Calculated properties

When the etch step *AlF + HF(g) → *AlF-F + H (on 1 O) (HF splitting its H-F bond) on amorphous Al2O3 with 7.2 F per nm² (at a site with one Al that starts bonded to F at 1.78, O at 1.80, O at 1.88, O at 1.88 and O at 1.88 Å, 1.11 nm² cell) is calculated with r²SCAN+rVV10 (remark: one patch of a glass that a learned potential made; one site of one small amorphous model; the surface is metastable, as it has a lower form), the Al-F distance at the transition state (a bond that the reaction forms) is 1.90 Å, the fluorine–hydrogen separation in the transition state for the bond that breaks is 1.06 angstrom and the ν$_{imag}$(TS) (lower bound) is 322 cm^-1.